Calculated properties

When the Ti–N complex (Ti_Hf–N_O) in ferroelectric orthorhombic HfO2 (charge 0, spin 1/2, on the O site with 3 Hf at a mean 2.10 Å, about C1 symmetry, nucleus: Ti with 1 N at 1.94 Å and 6 O at 2.03 to 2.28 Å, part of the defect, 1.94 Å from the atom with the most spin) is calculated with r2SCAN on HSE06 geometries (remark: this charge is never the stable one; the electron may be partly the host's own), the net spin on the atom (in its Voronoi cell) is -0.020 electrons. We ran PBEsol on HSE06 geometries on Ta incorporated on the Si sublattice (Ta_Si) in 4H-SiC (4H polytype, charge 0, spin 1/2, on the quasi-cubic site of Si, about C1 symmetry, nucleus: Ta with 5 C at 2.02 to 2.92 Å, part of the defect and with the most spin) (remark: not fully relaxed) and found that its net spin on the atom (in its Voronoi cell) is 0.466 electrons.